Computed values

monoclinic Ba₂PrWO₆ in C2/m, monoclinic was studied in HSE06 (remark: 4f levels left out), where its calculated band gap equals 0.89 eV.
Within r2SCAN, rhombohedral Cu₄Sn₂S₅ in R3̄m, rhombohedral is found to have a calculated band gap of 0.00 eV.
tetragonal Ra₂Cu₃O₄Br₂ in I4/mmm, tetragonal was studied in HSE06, where its calculated band gap equals 1.77 eV.
Within HSE06, triclinic C₁₄H₁₆O₃S in P1̄, triclinic is found to have a calculated band gap of 4.36 eV.